DFT results

* tetragonal Zn2RuZr3 [P4/mmm, tetragonal]: HSE06 theoretical band gap Eg 0.00 eV
* Y4N2STe2 [C2/m], (010) surface, 7.9 Å film: HSEsol+SOC theoretical band gap Eg 2.11 eV
* monoclinic Mn2As2O7(1 1 0) slab [C2/m, monoclinic], 5.2 Å film: HSE12 (remark: not the ground state) theoretical band gap Eg 4.30 eV
* YCuO3 [Pnma], (100) surface, 12.4 Å film: HSE06 theoretical band gap Eg 1.69 eV
* tetragonal Zn5Sc4Sr(1 0 1) slab [P4/mmm, tetragonal], 10.0 Å film: HSE06 theoretical band gap Eg 0.00 eV
* RbMnVBr6 [P312], (11-20) surface, 13.3 Å film: HSE06 theoretical band gap Eg 2.27 eV
* tetragonal NbAsO5(1 0 0) slab [P4/n, tetragonal], 9.9 Å film: optB86b-vdW theoretical band gap Eg 2.33 eV
* orthorhombic ordered Cd0.6Zn0.4Se0.4Te0.6(1 0 0) slab [Imm2, orthorhombic], 4.3 Å film: HSE06 theoretical band gap Eg 2.50 eV
* tetragonal FeScSi(1 0 0) slab [P4/nmm, tetragonal], 5.8 Å film: HSE12s theoretical band gap Eg 0.00 eV
* monoclinic ZnLiKTe2(1 0 0) slab [C2/m, monoclinic], 12.0 Å film: HSE06 theoretical band gap Eg 2.38 eV
* HfZr5Ru4 [P4/mmm], (110) surface, 4.6 Å film: optB88-vdW theoretical band gap Eg 0.00 eV
* tetragonal Ga2Ti2Hf(1 0 0) slab [P4/mbm, tetragonal], 14.4 Å film: SG4 theoretical band gap Eg 0.00 eV
* tetragonal Cu2Ge(1 0 0) slab [P4/nmm, tetragonal], 9.2 Å film: rMS-RPBEl theoretical band gap Eg 0.00 eV
* rhombohedral AlAu2Ca(11-20) slab [R-3m, rhombohedral], 8.9 Å film: HSEsol theoretical band gap Eg 0.00 eV
* monoclinic BaN6 [P2_1/m, monoclinic]: HISS theoretical band gap Eg 5.64 eV
* BaPbRhGe2 [Fmm2]: BEEF-vdW theoretical band gap Eg 0.00 eV
* monoclinic double perovskite NbInSr2O6(0 1 0) slab, 11.5 Å film: HISS theoretical band gap Eg 4.94 eV
* TiV2C2 [R-3m], (11-20) surface, 5.9 Å film: HSE06 theoretical band gap Eg 0.00 eV
* orthorhombic Pd4NiCoFe4Mn2 [Pmm2, orthorhombic]: PBEsol+DMFT theoretical band gap Eg 0.00 eV
* hexagonal Al2Ag3Au3(10-10) slab [P-62m, hexagonal], 18.8 Å film: r²SCAN theoretical band gap Eg 0.00 eV
* triclinic Ni2SeTe2(0 0 1) slab [P-1, triclinic], 14.9 Å film: HSEsol theoretical band gap Eg 0.00 eV
* orthorhombic CuPS(0 1 0) slab [Pnma, orthorhombic], 5.3 Å film: r2SCAN+rVV10 theoretical band gap Eg 1.39 eV
* tetragonal La3Ba(1 1 0) slab [P4/mmm, tetragonal], 10.5 Å film: r²SCAN theoretical band gap Eg 0.00 eV
* Ti2Co3Si [P63/mmc]: optB88-vdW theoretical band gap Eg 0.00 eV
* cubic Lu8CNO6 [Fm-3m, cubic]: GGA-PBEsol theoretical band gap Eg 0.00 eV
* orthorhombic CoLaGe2(0 0 1) slab [Cmcm, orthorhombic], 12.6 Å film: HISS theoretical band gap Eg 0.00 eV
* Y3CoTe [P21/m], (010) surface, 9.7 Å film: vdW-DF-cx theoretical band gap Eg 0.00 eV
* monoclinic TaSc2B2 [C2/c, monoclinic]: HSE06 theoretical band gap Eg 0.00 eV
* trigonal HfAg2Cl6 [P-31m, trigonal]: optB88-vdW theoretical band gap Eg 2.58 eV
* trigonal HgSnS2(11-20) slab [P-3m1, trigonal], 10.9 Å film: SOGGA theoretical band gap Eg 0.00 eV
* tetragonal Ti2HfC3(1 1 0) slab [I4/mmm, tetragonal], 13.3 Å film: HSE06 theoretical band gap Eg 0.00 eV
* TlAgMnSnBr6 [R3]: PBEsol+DMFT theoretical band gap Eg 2.81 eV